Simulation summary

tin impurity on the Si site at the C49 TiSi2(021)/Si(110) interface, 1.19×10¹⁴/cm²
functional: HSE06
remark: the contact is strongly strained; an idealized interface; the same calculation in r2SCAN failed its lab check
segregation energy (from the interior of Si): -0.64 eV
segregation energy (from the interior of C49-TiSi2): -1.12 eV
partition energy (inside C49-TiSi2 less inside Si): 0.48 eV

Zn_Al, Zn_Ga or Zn_In at the In0.5Al0.5P/In0.5Ga0.5P(001) interface, 1.55×10¹⁴/cm²
functional: r²SCAN
segregation energy (from the interior of In0.5Ga0.5P): 0.03 eV
segregation energy (from the interior of In0.5Al0.5P): -0.16 eV
partition energy (inside In0.5Al0.5P less inside In0.5Ga0.5P): 0.19 eV

Cl on an interstitial site at the C54-TiSi2(111)/Si(001) interface, 1.12×10¹⁴/cm²
functional: HSE06
remark: another sort of site lies lower; a lone dopant may differ; an idealized interface; the same calculation in r2SCAN failed its lab check
segregation energy (from the interior of Si): -2.84 eV
segregation energy (from the interior of C54-TiSi2): -5.17 eV
partition energy (inside C54-TiSi2 less inside Si): 2.33 eV
shift of the electron barrier (doped less clean): 0.06 eV

Te substituting for As at the Au(001)/GaAs(001) interface, 0.78×10¹⁴/cm²
functional: r²SCAN
remark: the reference site may not be converged; an idealized interface; this method failed its lab check on Si and Ge
segregation energy (from the interior of GaAs): -0.77 eV

substitutional Zn on the In site at the TiN(001)/InP(001) interface, 0.72×10¹⁴/cm²
functional: r²SCAN
remark: a nearly equal site gives another shift; the reference site may not be converged; an idealized interface; this method failed its lab check on Si and Ge
segregation energy (from the interior of InP): -0.38 eV

WSi2(110)/Si(111) interface with Bi substituted for Si, 0.49×10¹⁴/cm²
functional: r²SCAN
remark: the contact is strongly strained; an idealized interface; this method failed its lab check
segregation energy (from the interior of Si): -0.73 eV
segregation energy (from the interior of WSi2): -4.21 eV

TiSi(101)/Si(001) interface with Se substituted for Si, 0.84×10¹⁴/cm²
functional: r²SCAN
remark: a nearly equal site gives another shift; an idealized interface; this method failed its lab check
segregation energy (from the interior of Si): -1.57 eV
segregation energy (from the interior of TiSi): -0.61 eV
shift of the electron barrier (doped less clean): -0.04 eV

Al in place of Si at the interface of NiSi(212) on Si(001), 1.69×10¹⁴ per cm²
functional: r²SCAN
remark: a nearly equal site gives another shift; the contact is strongly strained; an idealized interface; this method failed its lab check
segregation energy (from the interior of Si): -1.53 eV
segregation energy (from the interior of NiSi): -0.26 eV
partition energy (inside NiSi less inside Si): -1.26 eV

interstitial Li at the Ge/Si(110) interface, 1.59×10¹⁴/cm²
functional: r²SCAN
segregation energy (from the interior of Si): -0.06 eV
segregation energy (from the interior of Ge): 0.01 eV
partition energy (inside Ge less inside Si): -0.07 eV

P in place of Si at the interface of ScSi(010) on Si(001), 0.42×10¹⁴ per cm²
functional: r²SCAN
remark: an idealized interface; this method failed its lab check
segregation energy (from the interior of Si): -1.15 eV
segregation energy (from the interior of ScSi): 0.06 eV

Zr in place of Mo at the interface of MoSi2(001) on Si(110), 1.59×10¹⁴ per cm²
functional: r²SCAN
remark: the contact is strongly strained; an idealized interface; this method failed its lab check
segregation energy (from the interior of MoSi2): -1.64 eV

Te_As or Te_P at the In0.5Ga0.5As/InP(001) interface, 1.43×10¹⁴/cm²
functional: HSE06
segregation energy (from the interior of InP): -0.12 eV
segregation energy (from the interior of In0.5Ga0.5As): 0.06 eV
partition energy (inside In0.5Ga0.5As less inside InP): -0.18 eV